Computed values

Task: estimate the HSE06+D3(BJ) result for Pt₂ZrSe₄Te₂ (Cm) (remark: doubtful: it includes the strain energy of another functional's geometry).
Answer: formation energy -0.7 eV per atom

Task: estimate the DFT-r2SCAN result for Ag_In (site 2 of 2) in monoclinic VInO₄ (C2/m) (1/4 substitution).
Answer: substitution energy 5.6 eV

Task: estimate the DFT-r2SCAN result for Rb₂SbF₅ (Cmcm).
Answer: electron effective mass 1.06 electron masses

Task: estimate the r2SCAN+rVV10 result for Ti₃C₂Si (P6₃/mmc).
Answer: density of states within about 0.4 eV of the Fermi level 0.303 states/eV per atom